DFT results

L12 NbRu3 (space group Pm-3m), Pd incorporated on the Ru sublattice, on 1 of 24 sublattice sites; hybrid DFT (HSE06); substitution energy: -0.5 eV
TaMo (space group C2/m), (100) surface, 11.9 Å film; MS0 (remark: doubtful); density of states within about 0.2 eV of the Fermi level: 0.725 states/eV per atom